* hydroxylated α-cristobalite SiO2(101) with 4.9 single silanols per nm², reaction O-Mn(C5H5)* + H2O + H2O → O-Mn(OH)* + CpH + H2O (co-reactant's ligand exchange; following O-H* + MnCp2 → O-Mn(C5H5)* + CpH; the grafted Mn is bonded to one O and one OH of the surface), 1.63 nm² slab cell: transition-state theory on ωB97M-V//r²SCAN+rVV10 (remark: r2SCAN+rVV10 missed its lab check on barriers; a higher saddle may lie on the way; a second program differs on some of this step's energies; the products lie above the transition state; the reference surface isn't in its lowest form; the reference surface relaxed to a lower form) log10 of the rate constant of crossing the barrier in s⁻¹ (from the adsorbed state, 100 °C) -6.9, log10 of the rate constant of crossing the barrier in s⁻¹ (from the adsorbed state, 200 °C) -2.8, log10 of the rate constant of crossing the barrier in s⁻¹ (from the adsorbed state, 300 °C) -0.1, log10 of the rate constant of crossing the barrier in s⁻¹ (from the adsorbed state, 400 °C) 1.8